LDA gives tetragonal Al2 As1 P1 [P-4m2, No. 115] a unit cell dimension a of 3.913 Å, a c lattice constant of 5.530 Å, a density of 3.135 g/cc, a mean NN distance of 2.382 Å, a minimum distance from P to its nearest neighbors of 2.369 Å and a longest P–neighbour distance in the first coordination sphere of 2.369 Å.